Simulation summary

Ru(0001), with a quarter layer of O in hcp hollows (2×2), C atom (bonded to 3 H and Si; C-Si 1.87 Å) of intact adsorbed SiMe3(NMe2), coverage 0.99 per nm²
functional: RPBE ΔSCF on r²SCAN+rVV10 geometries
remark: its lab check passed, but had no case like this
binding energy E_b of the carbon 1s level with respect to the Fermi energy after calibration to one experimental line: 283.81 eV

diamond-cubic Ge in Fd-3m, interstitial vanadium (V, which isn't a vacancy), net spin 3 μB at charge +2 and 4 μB at charge +1
functional: HISS
remark: such values missed their lab check
vertical emission energy for radiative capture of an electron by the defect in charge state +2: 0.58 eV
vertical photoionisation energy for electron release from charge state +1: 0.62 eV
vertical transition energy for radiative hole capture, initial charge state +1: 0.45 eV
vertical optical ionization energy, hole to the valence band, initial charge state +2: 0.49 eV

oxygen interstitial defect in a-In-Ga-O, In/Ga = 2/1, peroxo site, q = 0 geometry: d(O–Ga) = 1.86 Å, d(O–In) = 2.17 Å, d(O′–In) = 2.22 and 2.52 Å, E_F = E_C, vs. ½O2
functional: DD-PBE0
remark: a learned potential made the glass; not checked against measurements, and a related check on crystals missed; one site in one model
E_f (q = 0): 0.95 eV

two-atom system of uncharged B and Hg in free space, different orbitals for different spins, lowest state found
functional: scalar-relativistic r²SCAN
excess of α over β electrons at an interatomic distance of 1.8 Å: 1
excess of α over β electrons at an interatomic distance of 2 Å: 1
excess of α over β electrons at an interatomic distance of 2.2 Å: 1

amorphous In-Ga oxide (In:Ga = 1:1), O atom (neighbours Ga at 1.94 Å (which has 5 O), In at 2.10 Å (4 O), In at 2.24 Å (6 O), In at 2.27 Å (6 O); 3.38 Å from the defect) at an O vacancy (charge +1; the missing O was bonded to 1 In and 2 Ga; nearest metals Ga at 1.7 Å, In at 1.9 Å, Ga at 2.5 Å, Ga at 3.3 Å and In at 3.4 Å)
functional: r2SCAN meta-GGA
remark: not checked against measurements; a learned potential made the glass; this form is never the stable one in HSE06
isotropic hyperfine interaction constant of the ¹⁷O nucleus: -22.2 MHz
smallest-magnitude principal component of the oxygen-17 hyperfine interaction: -12.8 MHz
principal ¹⁷O HFCC (middle in magnitude): -12.9 MHz
¹⁷O hyperfine coupling A_zz (largest-magnitude principal value): -40.8 MHz

amorphous Ga2O3, O atom (bonded to 3 Ga at 1.83 to 2.05 Å), sample 1, generated by quenching, no defect introduced
functional: r2SCAN meta-GGA
remark: such values missed their lab check; a learned potential made the glass
nuclear quadrupole coupling constant C_Q of ¹⁷O: -5.18 MHz
asymmetry parameter η of the electric field gradient tensor: 0.88

Pd grown pseudomorphically on Ru(0001), θ = 1 ML
functional: r²SCAN+rVV10
vacuum level relative to the Fermi level: 4.91 eV
nearest-neighbour distance between first-layer atoms and substrate Ru atoms: 2.75 Å
average Bader charge of the first-layer atoms: -0.13 e
surface-layer spin moment per atom, magnitude, from Hirshfeld analysis: 0.00 μB
surface-layer d-band centre with respect to the Fermi level: -2.33 eV

β-Si3N4(0001) with 6.0 F and 6.0 NH per nm², reaction Si* + F* + SiCl4(g) → SiCl* + SiFCl3(g) at a top Si atom (originally bonded to 3 N and 1 F), 1.50 nm² cell
functional: HSE06-D3(BJ)//r²SCAN+rVV10
remark: not checked against measurements
reaction energy ΔE for taking up the ligand: 0.05 eV

α-AlF3 in R-3c, No. 167, ruthenium in an interstitial position (Ru_i)
functional: r²SCAN with HSE06 band edges
remark: a lower state may be missing; less sure for a partly filled d or f shell; an unsure finite-size correction; the carriers may be the host's own; a charge may not be stable; the host's gap may be too narrow; the guest may have taken a host atom's site
transition level ε(4+/3+) measured from the VBM: 0.87 eV
transition level ε(4+/3+) measured down from the CBM: 9.65 eV

the reaction Al(Me-amd)* → Al* + Me-amd* on Al-terminated θ-CuAl2(001) precovered with 10.9 Al per nm², 1.46 nm² cell, Me-amd: N,N'-dimethylacetamidinate
functional: harmonic transition-state theory on RPBE//rev-vdW-DF2
remark: an adsorbed state may be short-lived; the saddle has no imaginary mode on a rigid slab; the surface itself rearranges
log10 of the site-normalized backward rate constant in s⁻¹ at unit coverages, 300 °C: 7.2

polar Pca2₁ phase of Hf0.5Zr0.5O2 with 18.8 cat.% Sn, no applied stress, one quasirandom Hf13Zr13Sn6O64 supercell, single-domain homogeneous reversal by way of the T phase (P4_2/nmc)
functional: HSE06 on r²SCAN+rVV10 geometries
calculated band gap (at the transition state): 5.4 eV

gas-phase dissociation In(allyl)Me2 → InMe2 + allyl
functional: PBE0-D3(BJ)//ωB97X-D3(BJ)
remark: not checked against measurements
ΔE_diss(0 K): 1.95 eV

Os grown pseudomorphically on Pd(100)
functional: r²SCAN+rVV10
film strain from lattice misfit, fcc (100) at the same volume per atom as the unstrained state (positive for tension): 1.9 %

HCO on Co/Si-terminated CoSi2(110)
functional: RPBE//rev-vdW-DF2
remark: the same calculation in rev-vdW-DF2 missed its lab check
formation energy taking CH4(g), H2O(g) and H2(g) as reference states: 1.85 eV

fluorine incorporated in place of oxygen in an amorphous In-Zn-O network (In-to-Zn ratio of 5 to 1), at the oxygen site bound to zinc at 1.86 and 1.98 Å and to indium at 2.04 Å before defect formation
functional: HSE06 hybrid DFT
remark: a learned potential made the glass; not checked against measurements; one site in one model
O-vacancy filling reaction energy vs. ½F2 (q_empty = 0, q_filled = +1, E_F at CBM, favorable below zero): -3.75 eV
O-vacancy filling reaction energy vs. ½F2 (q_empty = +2, q_filled = +1, E_F at CBM, favorable below zero): -4.37 eV

NH3* on Ir(111) at an EtCp precoverage of 1.9 nm⁻², in-plane cell area 1.61 nm²
functional: optB88-vdW//rev-vdW-DF2
remark: the same calculation in rev-vdW-DF2 missed its lab check on clean surfaces
adsorption energy E_ads (negative = bound): -0.94 eV